First-principles data

| compound | system | functional | remark | EB(Co 2p3/2) − EB(substrate Co 2p3/2) [eV] |
|---|---|---|---|---|
| bare Co(0001) | surface Co atom (bonded to 9 Co, and to O of the adsorbate; 0.2 Å above the adsorbate-free surface's top heavy atom) beside intact adsorbed EtOH, coverage 1.19 per nm² | RPBE ΔSCF on r2SCAN+rVV10 geometries | about the mean of a spin-split line | -0.15 |
| uncovered (111) face of CoSi2 with a terminal silicon–cobalt–silicon trilayer | surface Co atom (bonded to 7 Si, and to Al of the adsorbate; 0.5 Å below the adsorbate-free surface's top heavy atom) beside reacted AlH3(NMe3) (split into C3H11AlN (on Co and Si) and H (on Co)), areal coverage of 0.91 per square nanometer | PBEsol ΔSCF on r2SCAN+rVV10 geometries | its lab check passed, but had no case like this; other products may be lower | 0.08 |